DFT results

Calculations on La$_{3}$RhC$_{4}$(20$\bar{1}$) (#12) with r²SCAN yield a surface energy γ of 0.95 J m-2.

With r²SCAN, we obtain for Nb$_{3}$C$_{2}$S$_{2}$(0001) (#164) a surface energy γ of 0.06 J m-2.